Computed values

Crystal & Symmetry & Case & Method & Mean outward shift of the defect site's first shell of neighbours [Å] & Largest shift of a host atom [Å] \\
\hline
Ba₅RhAu₂ & Pbam, No. 55 & neutral Au monovacancy, 32-site supercell & r2SCAN & 0.081 & 0.128 \\